the aqueous species WF₆⁻ (octahedral, doublet) was studied in B3LYP-D4/C-PCM with 12 explicit outer waters, where its av. W–F bond distance equals 1.914 Å, its count of donated hydrogen bonds to outer-sphere water equals 0.00 and its number of H-bonds accepted from outer-shell waters equals 3. Within HSE06 ΔSCF on r2SCAN geometries, a Zn atom (with a share of the trapped electrons; neighbours O at 2.01, 2.02 and 2.03 Å; nearest metal Zn at 2.56 Å; 1.86 Å from the defect) at an O vacancy holding one H (charge -1; as H on metal; the missing O was bonded to 1 In and 2 Zn; nearest metals In at 1.7 Å, Zn at 1.8 Å, Zn at 1.9 Å, Zn at 2.5 Å and Zn at 3.2 Å) in amorphous InGaZnO₄ with a low mass density of 5.24 g cm⁻³ (remark: not checked against measurements; a learned potential made the glass; metals trap two of the electrons, and in HSE06 such forms are almost never as stable as charge +1; without the cell's charged background, about 0.2 eV higher per unit of positive charge) is found to have a Zn 2p core-level binding energy shift relative to the Zn average in the defect-free film of 0.12 eV. Within r2SCAN, AlN (P6₃mc) (wurtzite structure, in hydrostatic tension) is found to have an elastic strain energy per atom at an average linear strain of 0.8% of 3.8 meV atom⁻¹, an elastic strain energy per atom at an average linear strain of 2% of 23.2 meV atom⁻¹, an elastic strain energy per atom at an average linear strain of 4% of 88.1 meV atom⁻¹, an elastic strain energy per atom at an average linear strain of 6% of 187.7 meV atom⁻¹, an elastic strain energy per atom at an average linear strain of 8% of 316.2 meV atom⁻¹ and an elastic strain energy per atom at an average linear strain of 10% of 468.2 meV atom⁻¹. the reaction CH2NH2* → CH2* + NH2* on Si-terminated NbSi2(10-12) was studied in harmonic transition-state theory on r2SCAN+rVV10//rev-vdW-DF2 (remark: the same calculation in rev-vdW-DF2 missed its lab check on barriers), where its decadic logarithm of the forward rate coefficient in s⁻¹ at 200 °C equals 0.6, its decadic logarithm of the forward rate coefficient in s⁻¹ at 300 °C equals 2.9, its decadic logarithm of the forward rate coefficient in s⁻¹ at 400 °C equals 4.6 and its log10 of the reverse reaction rate per site in s⁻¹ at unit coverages and 300 °C equals -7.7. Within r2SCAN+rVV10, Pca2₁ HfO₂ with 6.25% Ca on cation sites, compensated by vacancies on 3.12% of O sites ((111) film at -2% biaxial strain, one quasi-random Hf30Ca2O62 cell) (remark: not checked against measurements) is found to have a mean static relative permittivity at constant strain of 19.9, a static relative permittivity εr along the film normal at constant strain of 21.7, an average ion-clamped dielectric constant ε∞ of 4.62, a long-axis (a) static dielectric constant, strain-clamped of 17.9, a b-axis static k value at fixed strain of 20.1 and a polar-axis (c) static dielectric constant, strain-clamped of 21.7. The reaction O-[C4H12NSi]* + Hf(NEtMe)4 → O-Hf(NEtMe)3* + [C4H12NSi]NEtMe (Hf(NEtMe)4 = tetrakis(ethylmethylamido)hafnium) at a full inhibitor layer of bis(dimethylamino)dimethylsilane (bound by SiMe2(NMe2)2 + H* → SiC4H12N* + C2H7N; 1.7 per nm²), less one molecule per cell, on amorphous HfO2 with 6.7 OH per nm² (1.19 nm² cell) was studied in optB88-vdW//r2SCAN+rVV10 (remark: not checked against measurements; one patch of a glass that a learned potential made), where its reaction energy before product desorption, relative to the separated reactants equals -0.81 eV and its ΔEr for non-interacting reactants going to non-interacting products equals -0.30 eV. the isolated neutral Sc–Zr diatomic system (lowest electronic state found, head-on collision, by centre-of-mass energy) was studied in scalar-relativistic MP2 (remark: not checked against measurements; far from CCSD(T), as second order isn't enough), where its minimum approach distance at an energy of 1 eV equals 1.773 Å, its minimum approach distance at an energy of 3 eV equals 1.685 Å and its minimum approach distance at an energy of 10 eV equals 1.519 Å. interstitial H in amorphous In-Ga-Zn oxide (In:Ga:Zn = 1:2:1) (mean over sites) was studied in HSE06 + transition-state theory with r2SCAN prefactors (remark: a learned potential made the glass; not checked against measurements; only 14 of 32 sites gave a value; in r2SCAN it would probably ionise first at some sites; a larger cell would probably lower r2SCAN's barrier at some sites), where its common logarithm of the jump frequency in s⁻¹, lowest-barrier step from H on a metal to a hydroxyl group, charge -1, 100 °C equals -1.8, its common logarithm of the jump frequency in s⁻¹, lowest-barrier step from H on a metal to a hydroxyl group, charge -1, 250 °C equals 2.5 and its common logarithm of the jump frequency in s⁻¹, lowest-barrier step from H on a metal to a hydroxyl group, charge -1, 400 °C equals 4.9. Within TASK on r2SCAN geometries, SiGe (F-43m) with P on 1.56% of the Ge sites (3.7×10²⁰ cm⁻³) (ordered alloy, periodic array of neutral dopants, at the undoped r2SCAN lattice, no spin-orbit coupling) (remark: not checked against measurements) is found to have a Fermi level position with respect to the conduction band edge (EF − Ec) of 0.140 eV. An O atom (neighbours Ga at 1.88 Å (which has 4 O), In at 2.20 Å (5 O), In at 2.25 Å (6 O), In at 2.33 Å (5 O); 2.71 Å from the defect) at an O vacancy holding one H (charge +1; as H on metal; the missing O was bonded to 3 In; nearest metals In at 2.0 Å, In at 2.0 Å, In at 2.2 Å, Ga at 3.5 Å and Zn at 3.7 Å) in amorphous phase of In-Ga-Zn-O with 3:1:2 cation stoichiometry was studied in HSE06 ΔSCF on r2SCAN geometries (remark: not checked against measurements; a learned potential made the glass; without the cell's charged background, about 0.2 eV higher per unit of positive charge), where its O 1s core-level binding energy shift relative to the O average in the defect-free film equals 0.75 eV. Within rev-vdW-DF2, cyclo[C(CHCH3)CHCHCHCH] adsorbed on Si-terminated CoSi2(111) is found to have an adsorption-induced change in zero-point energy of 0.03 eV, a sum of net atomic Bader charges over the adsorbate of -0.96 e, an adsorption-induced work function shift Δφ for a surface area of 1.12 nm² per adsorbate of -0.85 eV and an ω_max of the adsorbate (harmonic) of 3130 cm^-1. Within RPBE//rev-vdW-DF2, CH₃C(CH₂)N* on Mo(321) (remark: the same calculation in rev-vdW-DF2 missed its lab check) is found to have a formation energy (gas-phase references: CH₄, NH₃, H₂) of 2.46 eV. the gas-phase dissociative ionization e⁻ + LaCl3(AsH3) → LaCl3⁺ + AsH3 + 2 e⁻ was studied in PBE0-D3(BJ)//ωB97X-D3(BJ) (remark: not checked against measurements), where its Eth (thermochemical, 0 K) equals 10.54 eV. Within r2SCAN+rVV10, the reaction Si-O + HF → Si-F + H-O of one molecule with one Si-O bond in amorphous SiO₂ (low density) (at one 1.61 Å bond picked for a low transition state, with the attacked Si bonded to 4 O, and the leaving O to 2 Si at an angle of 125° to the bond, with the molecule beside it, before it reacts) (remark: the glass is a bond-switching model) is found to have a Bader effective charge of the Si being attacked of 3.25 e, a leaving O Bader charge of -1.62 e, a Bader charge of the fluorine from the molecule of -0.77 e and a transferred-H Bader charge of 0.74 e. gaseous LaH(NHMe)2 (name: hydridobis(methylamido)lanthanum) was studied in ωB97X-D3(BJ), where its La partial atomic charge (Hirshfeld) equals 0.85 e, its q_Hirshfeld(terminal H on central La) equals -0.31 e and its Hirshfeld charge on each methylamido ligand equals -0.27 e. Within r2SCAN+rVV10//rev-vdW-DF2, the CHCCHCHC* → CCHCHC* + CH* step on the Al-terminated (110) facet of γ-TiAl (remark: the same calculation in rev-vdW-DF2 missed its lab check; the slab's lower magnetic state isn't used) is found to have an activation energy from the adsorbed reactant of 0.57 eV. Within PBE0-D3(BJ), gaseous CoCl2(tmeda) (tmeda: tetramethylethylenediamine) is found to have a distance from the central Co to the ligand Cl atom of 2.201 Å, a distance from the central Co to the ligand N atom of 2.127 Å, an IAO atomic charge at the Co center of 1.18 e and a central-atom Co charge from Bader charge analysis of 1.18 e. An O atom (bonded to 3 In; 3.91 Å from the defect) at interstitial H (charge -1; as H on metal; nearest metals In at 1.8 Å, In at 2.2 Å, In at 2.5 Å, In at 3.0 Å and In at 3.2 Å) in a-InGaO (In:Ga = 2:1) was studied in HSE06 on r2SCAN geometries (remark: such values missed their lab check; a learned potential made the glass; usually not the lowest form at this charge; includes a lasting rearrangement of the glass), where its ¹⁷O quadrupole coupling C_Q (eQV_zz/h) equals 4.49 MHz. Within RPBE//rev-vdW-DF2, Al–F bond cleavage in adsorbed AlF on W(110), leaving Al* and F* (remark: this method puts whole depositions too far uphill) is found to have a reaction energy E_rxn, non-interacting separate adsorbates of 1.05 eV. an isolated pair of neutral F and Sc atoms (lowest electronic state found, spin-unrestricted) was studied in scalar-relativistic Hartree-Fock (remark: unlike r2SCAN's), where its net number of unpaired spins at a separation of 0.35 Å equals 2, its net number of unpaired spins at a separation of 0.6 Å equals 4 and its net number of unpaired spins at a separation of 1 Å equals 0.00. Within DD-PBE0, one added water molecule (whole or as two hydroxyls) in amorphous In-Ga-Zn oxide (In:Ga:Zn = 1:3:2) (at a site beside a void where it rests at charge 0 as two hydroxyls, with O bonded to Zn at 2.03 Å, Zn at 2.07 Å, In at 2.17 Å, and O bonded to Zn at 1.98 Å, Ga at 2.03 Å, Fermi level at the conduction band minimum, against water vapour) (remark: a learned potential made the glass; not checked against measurements, and a related check on crystals missed; without dispersion; one site in one model; includes a lasting rearrangement of the glass) is found to have a ΔEf (charge 0) of -0.84 eV. Within PBE0-D3(BJ)//ωB97X-D3(BJ), gaseous Hf(EtCp) (name: (ethylcyclopentadienyl)hafnium) (remark: not checked against measurements; a ground state's spin is unsure) is found to have a first adiabatic ionization energy of 5.75 eV, an adiabatic electron affinity Eea of 0.48 eV and an anion vertical electron detachment energy (VEDE) of 0.46 eV. the intermediate in the aqueous cleavage of the Si-O bond of SiH(OSiH3)2-OSiH3 (a cluster model of hydrogen silsesquioxane) by F⁻ (3 further explicit waters, etchant at 1 mol/L, associative path; at this point: adduct) was studied in B3LYP-D4/C-PCM, where its Si–O distance to the leaving group equals 1.782 Å, its Si–F distance to the incoming group equals 1.782 Å and its bond angle between the newly attached and departing groups equals 177 °. Within r2SCAN, an O atom (bonded to 1 In and 3 Ga; 2.61 Å from the defect) at an O vacancy holding one H (charge -1; as H on metal; the missing O was bonded to 1 In and 2 Ga; nearest metals Ga at 1.8 Å, Ga at 1.8 Å, In at 2.1 Å, Ga at 3.6 Å and Ga at 3.6 Å) in amorphous phase of In-Ga-Zn-O with 2:3:1 cation stoichiometry (remark: not checked against measurements; a learned potential made the glass; it may ionize in a larger cell; metals trap two of the electrons, and in HSE06 such forms are almost never as stable as charge +1; without the cell's charged background, about 0.2 eV higher per unit of positive charge; with the core hole its sign may differ) is found to have an initial-state O 1s binding energy relative to the average for oxygen in the defect-free film of 0.60 eV and a change in the atom's initial-state O 1s binding energy on introducing the defect of 0.13 eV.